1. HfO2(-111) (monoclinic, hydroxylated, 2.3 terminal OH nm⁻² + 2.3 bridging OH nm⁻²), Hf atom (in Cl2HHfO; bonded to O and 2 Cl, and to 3 O of the surface) of the adsorbed product of the step O-HfCl3* + H2O → O-HfCl2(OH)* + HCl (earlier: HfCl4 binds at O-H and loses Cl as HCl), coverage 0.76 per nm²: r2SCAN+rVV10 (remark: the product may have lower forms) Hf–O bond length 2.08 angstrom, min. Hf-Cl bond distance 2.35 angstrom, longest Hf–Cl bond 2.60 angstrom, shortest adsorbate–surface Hf–O distance 1.98 angstrom, largest Hf(adsorbate)–O(surface) bond distance 2.26 angstrom, height h above the top non-H atom of the adsorbate-free slab 0.6 angstrom